Calculated properties

- cubic yttrium sesquioxide, Vac_O defect, charge +2, atom: O with 4 Y at 2.17 to 2.50 Å, 2.9 Å from the defect: HSE06 ΔSCF on r2SCAN geometries (remark: such values missed their lab check) O 1s core-electron binding energy shift (ΔCEBE) relative to the pristine lattice 0.76 eV
- isolated slab with 8 metal-atom layers built from bulk ferroelectric Pca21 HfO₂ in the (101) orientation, polar axis c, at +1.5% biaxial strain, with 1 × (OH⁻ added on the positive face and H⁺ added on the negative face) per 37 Å² cell: r2SCAN+rVV10 (remark: not checked against measurements; sensitive to the arrangement of H; the k-mesh can miss a band edge) E_vac − E_CBM(bulk) at the positive polar face 2.78 eV, electron affinity from the bulk CBM at the negative polar surface 1.14 eV
- interstitial H in non-crystalline In-Zn oxide of metal ratio In:Zn = 1:1, 162-atom sample no. 5: r2SCAN + transition-state theory (remark: a learned potential made the glass; the activation energy is too high, to judge by measurements) common logarithm of the defect's diffusion coefficient in cm² s⁻¹, charge state +1, 100 °C -18.5, common logarithm of the defect's diffusion coefficient in cm² s⁻¹, charge state +1, 200 °C -14.8, common logarithm of the defect's diffusion coefficient in cm² s⁻¹, charge state +1, 300 °C -12.4, common logarithm of the defect's diffusion coefficient in cm² s⁻¹, charge state +1, 400 °C -10.7
- O + SiH₂Cl₂ → OH + SiHCl₂ (abstraction, gas phase): ωB97X-D3(BJ) ΔS‡ for the triplet channel referenced to the isolated reactants (T = 298 K, p = 1 bar) -100.6 J/(mol K), zero-point correction to the triplet barrier height measured from the separated reactants -9.8 kJ/mol
- h-boron nitride (space group P6₃/mmc), Vac_B defect, at the measured lattice, charge -2, spin 1/2, about Cs symmetry, nucleus: N with 2 B at 1.39 to 1.40 Å, with the most spin, mean of 2 alike: PBEsol on HSE06 geometries (remark: the sign means little, as η is near 1) ¹⁴N nuclear quadrupole coupling constant -0.86 MHz
- the reaction Mo(NH)Br* → MoNBr* + H* on Mo/N-terminated β-Mo2N(001): RPBE//rev-vdW-DF2 activation barrier relative to the adsorbed reactant 1.03 eV
- aniline adsorbed on Ru(0001), with a quarter layer of O in hcp hollows (2×2), coverage 0.99 per nm², intact: vdW-DF2 (remark: not checked against measurements) adsorbate binding energy Eb (more negative = stronger binding) -1.25 eV
- P42/nmc-phase Hf₀.₅Zr₀.₅O₂ whose cation sites are 12.5% La and whose O sites are 3.12% vacant, the vacancies compensating the dopant, clamped to the polar phase's (111) plane at +2% biaxial strain, in its own lowest orientation, one quasi-random Hf14Zr14La4O62 cell: GGA-PBEsol (remark: not checked against measurements; the tetragonal cell is distorted, and is tetragonal only on average) smallest pseudocubic lattice constant 5.192 Å, intermediate pseudocubic lattice parameter 5.196 Å, longest pseudocubic axis 5.200 Å
- PtAl₂ (platinum dialuminide) (space group Fm3̄m), Clᵢ defect, another low site, Cl next to 2 Al and 2 Pt, host Al displaced off the lattice sites, 1.57 Å from the nearest ideal Al site: r²SCAN (remark: not checked against measurements; a lower, broken-up form of the interstitial isn't counted) energy relative to the most stable r2SCAN site (Cl with 3 Pt and 4 Al neighbors, host Al displaced off the lattice sites) excluding zero-point energy 0.14 eV
- Mo-O bond breaking by NH₃(aq) in MoO₃ modeled as a MoO₂(OH)-OMoO₂OH cluster, 3 further explicit waters, etchant at 1 mol/L, a path on which the metal first binds the new group: B3LYP-D4/C-PCM (remark: this method missed its lab check; the metal has fewer neighbors than in many solids, so may react far more easily than its film; the metal may hold too few waters; ωB97M-V's barriers on metals are below measured ones; forms with a further bridge, which can be much lower, were left out) ΔG at 25 °C from the lower to the upper of the two points defining the ωB97M-V barrier 83.3 kJ/mol
- a-Si₃N₄ slab terminated by NH₂ (4.3 nm⁻²) and NH (4.3 nm⁻²), reaction [C2H3O2]* + Ru(dmbd)(CO)3 → [C2H3O2]Ru(dmbd)(CO)2* + CO (Ru(dmbd)(CO)3 = tricarbonyl(2,3-dimethylbutadiene)ruthenium) at a full inhibitor layer of acetic acid (bound by AcOH + NH2* → C2H3O2* + NH3; 4.3 per nm²), less one molecule per cell,, 1.16 nm² cell: HSE06-D3(BJ)//r2SCAN+rVV10 (remark: not checked against measurements; an unconfirmed saddle; its edge-sharing tetrahedra may be unusually reactive; one patch of a glass that a learned potential made; the slab has a lower form) transition-state level, with the zero of energy at the separated reactants 1.13 eV, energy barrier with respect to the adsorbed state 1.95 eV
- alpha-quartz GeO2 (space group P3121), vacancy of O next to interstitial H, charge +1: r²SCAN (remark: such values missed their lab check) initial-state O 1s core-level binding energy shift relative to the pristine crystal for an atom 1.4 Å from the defect center 2.43 eV, initial-state Ge 2p core-level binding energy shift relative to the pristine crystal for an atom 1.5 Å from the defect center 1.28 eV, initial-state Ge 2p core-level binding energy shift relative to the pristine crystal for an atom 2.2 Å from the defect center 0.94 eV, initial-state O 1s core-level binding energy shift relative to the pristine crystal for an atom 2.4 Å from the defect center 1.06 eV, initial-state O 1s core-level binding energy shift relative to the pristine crystal for an atom 2.7 Å from the defect center 0.56 eV, initial-state O 1s BE shift vs. pristine bulk (one atom at 2.8 Å from the defect center, lower-valued of 2 distinct environments there) 0.66 eV
- O-site H (H_O) in an amorphous InGaZnO₄ model cooled at 270 K/ps, Fermi level at the conduction band minimum, against ½O2 and ½H2: HSE06 (relaxed in HSE06) (remark: a learned potential made the glass; not checked against measurements; some of its traps are shallow in r2SCAN, and may ionise in a larger cell) σ(E_f) over sites, q = -1 0.63 eV
- gaseous CHF2CF2OCH2: ωB97M-V//ωB97X-D3(BJ) (remark: not checked against measurements) adiabatic electron affinity (AEA) 1.12 eV
- Al3Ti (space group I4/mmm), Si on Al's site, the 4d Al site, D022 structure: GGA-PBEsol (remark: not checked against measurements) formation energy relative to the most stable Si site in the extreme Al-rich limit, where a native defect has zero formation energy 0.05 eV, formation energy relative to the most stable Si site in the extreme Ti-rich limit, where a native defect has zero formation energy 0.05 eV, relative formation energy of Si (most stable site = 0) at chemical potentials midway between the two limits 0.05 eV
- LiYCu2P2 (space group P-3m1), r2SCAN structure: r²SCAN mean Fermi velocity vF 6.29 ×10⁵ m/s
- gas-phase reaction SeH(NEtMe) → SeH(NHMe) + C2H4: ωB97M(2)//PBE0-D3(BJ) (remark: not checked against measurements) enthalpy of activation, ΔH‡, at T = 298 K for one step 277.3 kJ/mol
- Mg_i in amorphous Al₂O₃, charge +2, mean over cells: HSE06 on r2SCAN geometries (remark: not checked against measurements; a learned potential made the glass; a lower path may be missing) migration energy barrier to a distance of 10 Å, referenced to the lowest site 2.86 eV
- RuF5 adsorbed on Al-terminated RuAl(100): detailed balance with unit sticking on r2SCAN+rVV10//rev-vdW-DF2 (remark: the same calculation in rev-vdW-DF2 missed its lab check on binding energies) log10 of the desorption rate constant in s⁻¹ at 200 °C -78.7, log10 of the desorption rate constant in s⁻¹ at 300 °C -61.8, log10 of the desorption rate constant in s⁻¹ at 400 °C -49.9
- the reaction CH2N* → HCN* + H* on Si-terminated Mo3Si(110): harmonic transition-state theory on r2SCAN+rVV10//rev-vdW-DF2 (remark: the same calculation in rev-vdW-DF2 missed its lab check on barriers) log10 of the forward rate coefficient in s⁻¹ at 200 °C 2.2, log10 of the forward rate coefficient in s⁻¹ at 300 °C 4.1, log10 of the forward rate coefficient in s⁻¹ at 400 °C 5.5, log10 of the site-normalized backward rate constant in s⁻¹ at unit coverages, 300 °C 8.5
- clean (0001)-oriented α-Al₂O₃ surface, surface Al atom (bonded to 3 O, and to O of the adsorbate; 0.3 Å above the adsorbate-free surface's top heavy atom) beside intact adsorbed iPrOH, coverage 0.73 per nm²: r2SCAN ΔSCF on r2SCAN+rVV10 geometries (remark: its calibration, in a metal, may not carry over) Al 2p3/2 binding energy (referenced to the vacuum level of the adsorbate-free surface, calibrated to one measured line) 78.57 eV
- CH₃CH₂CHC(ads) → CH₃CHCHC(ads) + H(ads) on the Ir(211) surface: harmonic transition-state theory on RPBE//rev-vdW-DF2 log10 of the forward rate coefficient in s⁻¹ at 200 °C 6.9, log10 of the forward rate coefficient in s⁻¹ at 300 °C 8.0, log10 of the forward rate coefficient in s⁻¹ at 400 °C 8.7, log10 of the site-normalized backward rate constant in s⁻¹ at unit coverages, 300 °C 4.8
- substitutional Al on the Mo site in the Mo(110)/amorphous SiO₂/Mo(110) stack with 1.8 extra O atoms per nm², in the electrode's outer plane at interface 1, at a site bonded to 6 Mo + 2 O, 8.9×10¹³ per cm²: r²SCAN (remark: one site in one model; includes a wider rearrangement of the stack; not checked against measurements) formation energy at the electrode's Fermi level (against fcc Al and bcc Mo) -1.11 eV
- AlN (space group P63mc), Se on N's site at the prismatic stacking fault on (11-20), with a shift of 1/2[1-101], charge +1: r²SCAN Bader charge of Se at the site nearest the fault plane -1.67 e, nearest-neighbour distance of Se at the site closest to the fault plane 2.259 Å, Bader charge on Se in the bulk-like region far from the fault -1.69 e, dNN(Se) far from the fault 2.278 Å
- homogeneous gas reaction in which Ru(C₆H₆) oxidatively adds H₂ to afford RuH₂(C₆H₆): CCSD(T)//ωB97X-D3(BJ) (ωB97X-V for some structures) (remark: the same calculation in ωB97M-V missed its lab check on activation energies; DFT didn't confirm the whole path; a large T1 diagnostic; its basis overbinds saddles with such heavy atoms, so the barrier is probably too low) ΔHTS (T = 298 K, triplet, step 2/2, rel. to separated reactants) -54.5 kJ/mol
- In2O3 (Ia-3) with Zr on 6.25% of the In sites (1.9×10²¹ cm⁻³), periodic array of neutral dopants, site beside 6 O, at the undoped r2SCAN lattice, site symmetry 2, no spin-orbit coupling: HSE06 on r2SCAN geometries (remark: not checked against measurements; another form is close in energy, and other methods may prefer it) ΔEV on doping (host-core aligned) -0.106 eV, unfolded weight at the valence band edge Ev 90 %, Zr-projected weight of the valence-band edge 0.2 %, CBM energy of the doped crystal relative to the pristine CBM, after alignment at the host cores -0.054 eV, CBM spectral weight 95 %, Zr-projected weight of the conduction-band edge 1.1 %
- polar orthorhombic (Pca21) ZrO2 with La on 6.25% of the cation sites, Al on 6.25% of the cation sites and compensating vacancies on 3.12% of the O sites, stress-free, one quasi-random Zr28La2Al2O62 cell: HSE06 (remark: not checked against measurements; the polar phase is strongly distorted) bulk modulus (Voigt–Reuss–Hill average) 175 GPa, Hill shear modulus, GH 73 GPa
- amorphous In-Zn-O with In:Zn = 1:3, O atom (bonded to 3 In and 1 Zn; 2.74 Å from the defect) at an O vacancy holding two H (charge 0; as two H on metals; the missing O was bonded to 1 In and 3 Zn; nearest metals Zn at 2.1 Å, Zn at 2.1 Å, Zn at 2.3 Å, In at 2.3 Å and Zn at 3.2 Å): r²SCAN (remark: not checked against measurements; a learned potential made the glass; with the core hole its sign may differ) initial-state contribution to the O 1s binding energy shift from the average over O atoms in the defect-free film -0.03 eV, initial-state oxygen 1s core-electron binding energy minus that of the same atom without the defect -0.05 eV
- β-gallium sesquioxide, Cl_O defect, threefold (two octahedral Ga neighbors) O site, charge +1, no free-carrier scattering, 1e20 defects/cm³: r2SCAN + T-matrix and Boltzmann transport (remark: this method missed its lab check on dopants that give free carriers) average mass-only phonon-defect scattering rate at 1.5 THz 0.031 ns⁻¹, average mass-only phonon-defect scattering rate at 2 THz 0.11 ns⁻¹, average mass-only phonon-defect scattering rate at 3 THz 0.49 ns⁻¹, average mass-only phonon-defect scattering rate at 4 THz 5.1 ns⁻¹, average mass-only phonon-defect scattering rate at 6 THz 16 ns⁻¹
- product complex of the gas-phase protolysis Rh(C2H4)2(acac) + HCl → Rh(C2H4)2Cl + Hacac, singlet; Hacac: acetylacetone (enol), acac: acetylacetonate: ωB97X-D3(BJ) entropy change from the isolated reactants at 298 K and 1 bar -126.5 J/(mol K), Hirshfeld fragment charge (first reactant) 0.23 e
- In-Ga-Zn oxide (amorphous, 5:1:6 metal atomic ratio), Zn atom (bonded to 4 O and 1 H; to 4 O without the defect; 1.91 Å from the defect) at interstitial H (charge -1; as H on metal; nearest metals In at 1.9 Å, Zn at 1.9 Å, Zn at 3.0 Å, In at 3.1 Å and In at 3.3 Å): r²SCAN (remark: such values missed their lab check; a learned potential made the glass; usually not the lowest form at this charge) C_Q (e²qQ/h) of ⁶⁷Zn -17.2 MHz, electric field gradient asymmetry parameter 0.60
- otherwise clean Ge(001)-2×1 with one C atom as the first atom's dimer partner, reaction Cl* + H* → HCl(g) (recombinative desorption) at neighbouring atoms of two dimers in one row (Ge-Cl and Ge-H), 2.56 nm² cell: RPBE//r2SCAN+rVV10 (remark: not checked against measurements) ΔE to the non-interacting products (reaction energy) 0.97 eV, reaction energy to the adsorbed products, before desorption 1.12 eV, energy needed to release the adsorbed product into the gas phase -0.15 eV